Calculated properties

| Compound | Space group | System | Theory | Remark | Activation energy of Na's diffusion with 2% of its sites empty, in dynamics under a potential corrected by DFT [eV] |
|---|---|---|---|---|---|
| rhombohedral sodium erbium chloride (Na3Er2Cl9) | R32 | element: Na, temperature: 600, vacancies: 2 | PET-OMat corrected by r2SCAN, by classical dynamics | the mean slope of a curved Arrhenius plot | 0.99 |